In2O3 in Pbcn, (100) facet, 4.0 Å film by PET-OMat-S (machine-learned potential) => surface energy 1.06 J m-2
Ga4AlP4As in Imm2, (100) surface, 7.8 Å film by MS2 (remark: doubtful: it includes the strain energy of another functional's geometry) => surface energy 0.87 J m-2